[revPBE] PbCl2, sheet: in-plane ⟨Y_2D⟩ = 16.79 N/m
[SevenNet-l3i5 (machine-learned potential)] PtO2, two-dimensional structure: in-plane ⟨Y_2D⟩ = 127.2 N/m
[PBE] SnS2, sheet: in-plane ⟨Y_2D⟩ = 66.10 N/m
[SevenNet-0 (machine-learned potential)] GaCl3, sheet: in-plane ⟨Y_2D⟩ = 23.99 N/m
[MACE-MPA-0 (machine-learned potential)] ZrS2, two-dimensional structure: in-plane ⟨Y_2D⟩ = 71.06 N/m
[PET-OMAD-S (machine-learned potential)] SnSe2, two-dimensional structure: in-plane ⟨Y_2D⟩ = 52.67 N/m
[MACE-MPA-0 (machine-learned potential)] ZrSe2, two-dimensional structure: in-plane ⟨Y_2D⟩ = 60.15 N/m
[PBEsol] Ge, two-dimensional structure: in-plane ⟨Y_2D⟩ = 52.83 N/m